{"formula": "methylated amorphous SiO2 (a model of SiOCH), with 2.8 Si-CH3 and 1.4 OH per nm²", "case": "SiHCl3 adsorbed, 1.45 nm² cell", "xc": "r2SCAN+rVV10", "remark": "one patch of a glass that a learned potential made; the slab may have a lower form", "Δμ per cell on adsorption (positive for positive end outward) [e Å]": -0.04, "vibrational zero-point term in the adsorption energy [eV]": 0.01, "adsorption entropy ΔS_ads at 250 °C and 1 bar, harmonic approximation [J/(mol K)]": -150}
{"formula": "β-Si3N4(0001) with 6.0 OH and 6.0 NH per nm²", "case": "(cyclopentadienyl)tris(dimethylamido)hafnium adsorbed, 1.50 nm² cell", "xc": "r2SCAN+rVV10", "remark": "the slab has a lower form", "Δμ per cell on adsorption (positive for positive end outward) [e Å]": 0.25, "vibrational zero-point term in the adsorption energy [eV]": 0.04, "adsorption entropy ΔS_ads at 250 °C and 1 bar, harmonic approximation [J/(mol K)]": -213}
{"formula": "Cu2O(100) with 5.6 bridging OH per nm² (a model of copper's native oxide)", "case": "RuO4 adsorbed, 1.43 nm² cell", "xc": "r2SCAN+rVV10", "remark": "an electron probably moves on adsorption", "Δμ per cell on adsorption (positive for positive end outward) [e Å]": -0.47, "vibrational zero-point term in the adsorption energy [eV]": -0.02, "adsorption entropy ΔS_ads at 250 °C and 1 bar, harmonic approximation [J/(mol K)]": -153}
{"formula": "Mo native oxide, modeled as a-MoO3 with 4.1 OH/nm²", "case": "tricarbonyl(cycloheptatriene)molybdenum adsorbed, simulation cell cross-section 1.46 nm²", "xc": "r2SCAN+rVV10", "remark": "an electron probably moves on adsorption; one patch of a glass that a learned potential made", "Δμ per cell on adsorption (positive for positive end outward) [e Å]": 0.36, "vibrational zero-point term in the adsorption energy [eV]": 0.03, "adsorption entropy ΔS_ads at 250 °C and 1 bar, harmonic approximation [J/(mol K)]": -197}
{"formula": "amorphous TiO2 with 4.1 OH/nm²", "case": "tricarbonyl(1,3-cyclohexadiene)ruthenium adsorbed, simulation cell cross-section 1.46 nm²", "xc": "r2SCAN+rVV10", "remark": "one patch of a glass that a learned potential made", "Δμ per cell on adsorption (positive for positive end outward) [e Å]": -0.13, "vibrational zero-point term in the adsorption energy [eV]": 0.02, "adsorption entropy ΔS_ads at 250 °C and 1 bar, harmonic approximation [J/(mol K)]": -194}
{"formula": "hydroxylated (-111) surface of monoclinic ZrO2, with 4.5 bridging OH groups per nm²", "case": "dichlorobis(cyclopentadienyl)hafnium adsorbed, simulation cell cross-section 1.33 nm²", "xc": "r2SCAN+rVV10", "remark": "includes a rearrangement of the surface", "Δμ per cell on adsorption (positive for positive end outward) [e Å]": 0.19, "vibrational zero-point term in the adsorption energy [eV]": 0.02, "adsorption entropy ΔS_ads at 250 °C and 1 bar, harmonic approximation [J/(mol K)]": -199}
{"formula": "clean (111) surface of platinum", "case": "butanal adsorbed, simulation cell cross-section 1.07 nm²", "xc": "r2SCAN+rVV10", "remark": "its electronic state is in doubt", "Δμ per cell on adsorption (positive for positive end outward) [e Å]": 0.37, "Δφ on adsorption [eV]": -0.63, "vibrational zero-point term in the adsorption energy [eV]": -0.01, "adsorption entropy ΔS_ads at 250 °C and 1 bar, harmonic approximation [J/(mol K)]": -194}
{"formula": "amorphous WO3 with 4.1 OH per nm² (a model of tungsten's native oxide)", "case": "bis(acetylacetonato)dioxomolybdenum adsorbed, 1.46 nm² cell", "xc": "r2SCAN+rVV10", "remark": "one patch of a glass that a learned potential made", "Δμ per cell on adsorption (positive for positive end outward) [e Å]": 0.91, "vibrational zero-point term in the adsorption energy [eV]": 0.02, "adsorption entropy ΔS_ads at 250 °C and 1 bar, harmonic approximation [J/(mol K)]": -226}